Calculated properties

According to r2SCAN meta-GGA, orthorhombic ThZn2Se4 (Cccm, no. 66) has a density of 6.69 g/cc, an energy above the convex hull of competing phases of 97 meV atom⁻¹ and a cohesive energy of 3.97 eV/atom. According to r2SCAN meta-GGA, orthorhombic CoSeS (Pmn21, no. 31) has a density of 5.92 g/cc, an energy above the convex hull of competing phases of 22 meV atom⁻¹, a cohesive energy of 3.78 eV/atom and a Fermi-level density of states of 0.29 per eV per atom. At the r2SCAN meta-GGA level, Ra3Bi2O6 (Cmcm) shows a density of 8.83 g/cc and a cohesive energy of 4.47 eV/atom. At the r²SCAN+U level, cubic Mn3Cs4Br12 (Im-3m, no. 229) shows a density of 4.33 g/cc, an energy above the convex hull of competing phases of 29 meV atom⁻¹ and a Fermi-level density of states of 0.14 per eV per atom. According to r2SCAN meta-GGA, tetragonal Ti3CrN3 (P4/mmm, no. 123) has a density of 5.46 g/cc, a cohesive energy of 6.17 eV/atom and a Fermi-level density of states of 0.316 per eV per atom. At the r2SCAN meta-GGA level, KLi2AlH6 (I4/mmm) shows a density of 1.12 g/cc and a cohesive energy of 2.41 eV/atom. At the r2SCAN meta-GGA level, rhombohedral NiCo6 (R-3, no. 148) shows a density of 9.11 g/cc, an energy above the convex hull of competing phases of 26 meV atom⁻¹, a cohesive energy of 4.70 eV/atom and a Fermi-level density of states of 0.89 per eV per atom. According to r²SCAN+U, monoclinic WFeSr2O6 has a density of 6.69 g/cc and an energy above the convex hull of competing phases of -36 meV atom⁻¹. At the r²SCAN+U level, monoclinic FeO2H (Cm, no. 8) shows a density of 3.01 g/cc and an energy above the convex hull of competing phases of 133 meV atom⁻¹. Measurements on FeO2H (goethite, Pnma) find a density of 4.37 g/cm³ (mineral specific gravity). At the DFT (PBE) level, Tl2WO4 (P-3m1) shows a density of 7.21 g/cc, an energy above the convex hull of competing phases of -161 meV atom⁻¹ and a cohesive energy of 5.21 eV/atom. Experiment gives Tl2WO4 (hexagonal) a density of 7.854 g/cm³. At the r²SCAN+rVV10 level, triclinic TiPb3O5 (P1, no. 1) shows a density of 7.95 g/cc, an energy above the convex hull of competing phases of 53 meV atom⁻¹ and a cohesive energy of 5.12 eV/atom. According to r2SCAN meta-GGA, HgAuSBr (P21/m) has a density of 7.38 g/cc, an energy above the convex hull of competing phases of 54 meV atom⁻¹ and a cohesive energy of 2.33 eV/atom.